First-principles data

amorphous InGaZnO4 surface with OH at an areal density of 6.9 nm⁻², C atom (bonded to 3 H and N; one of 10 alike) of intact adsorbed Ta(NMe2)5, coverage 0.86 × 10¹⁴ cm⁻² / PBEsol ΔSCF on r2SCAN+rVV10 geometries (remark: not checked against measurements; one small patch, and a learned potential made the glass; the surface is metastable, as it has a lower form; at best metastable, as a reacted form is lower) / core-level C 1s binding-energy shift (relative to C bonded to 3 H and N in gaseous Ta(NMe2)5): -1.12 eV